First-principles data

With scalar-relativistic r²SCAN, we obtain for a single gas-phase pair of neutral Hf and Hg atoms (most stable electronic state found within the spin-unrestricted approach) an excess of α over β electrons at an interatomic distance of 0.45 Å of 2, an excess of α over β electrons at an interatomic distance of 0.5 Å of 2, an excess of α over β electrons at an interatomic distance of 0.6 Å of 2, an excess of α over β electrons at an interatomic distance of 0.7 Å of 2, an excess of α over β electrons at an interatomic distance of 0.8 Å of 2 and an excess of α over β electrons at an interatomic distance of 0.9 Å of 4.
Calculations on a single gas-phase pair of neutral Lu and Hg atoms (most stable electronic state found within the spin-unrestricted approach) with scalar-relativistic Hartree-Fock (remark: unlike r2SCAN's) yield an excess of α over β electrons at an interatomic distance of 0.8 Å of 3, an excess of α over β electrons at an interatomic distance of 0.9 Å of 3 and an excess of α over β electrons at an interatomic distance of 1.8 Å of 3.